NaLiMnO3 (space group C2/m) by r2SCAN+U -> main component Vzz of the EFG tensor at Na -1.27 ×10²¹ V/m², asymmetry parameter η of the Na EFG tensor 0.38, Na quadrupolar coupling constant CQ (absolute value) 3.19 MHz, position of the highest-frequency peak in the sodium NQR spectrum 1.63 MHz, main component Vzz of the EFG tensor at Mn -1.30 ×10²¹ V/m², asymmetry parameter η of the Mn EFG tensor 0.98
rhombohedral BaAgB9O15 (space group R3c) by r2SCAN -> average Bader charge of Ag 0.74 e, average Bader charge of Ba 1.74 e, average Bader charge of B 2.43 e, average Bader charge of O -1.62 e
tetragonal CaVSi4O10 (space group P4/ncc) by r2SCAN+U -> average Bader volume per Ca atom 12.2 Å^3, average Bader volume per V atom 15.6 Å^3, average Bader volume per Si atom 2.7 Å^3, average Bader volume per O atom 17.0 Å^3
orthorhombic LuFeC2 (space group Amm2) by r2SCAN -> magnetization M 0.42 μ_B/atom
monoclinic MgPdAu (space group Cm) by r2SCAN -> DOS at EF with SOC 0.24 per eV per atom
Ba6PdAs2N (space group P21/c) by r2SCAN+rVV10 -> main component Vzz of the EFG tensor at As -3.73 ×10²¹ V/m², asymmetry parameter η of the As EFG tensor 0.47, As quadrupolar coupling constant CQ (absolute value) 28.1 MHz, position of the highest-frequency peak in the arsenic NQR spectrum 14.5 MHz, main component Vzz of the EFG tensor at N 1.17 ×10²¹ V/m², asymmetry parameter η of the N EFG tensor 0.69
hexagonal La3AuGeS7 (space group P6_3) by r2SCAN -> La 5d electron count per atom (filled states) 1.7, La 4f electron count per atom (filled states) 0.2, mean energy of the filled lanthanum 4f states measured from the valence band edge -1.45 eV, Au 5d electron count per atom (filled states) 9.6, mean energy of the filled gold 5d states measured from the valence band edge -3.42 eV, Ge 4s electron count per atom (filled states) 1.2
triclinic molybdenum(IV) fluoride (space group P1) by HSE06 -> calculated band gap 2.98 eV